Simulation summary

| compound | space group | theory | average volume per atom [Å3/atom] |
|---|---|---|---|
| BePb3S4 | P-43m, no. 215 | MACE-MPA-0 (machine-learned potential) | 29.0 |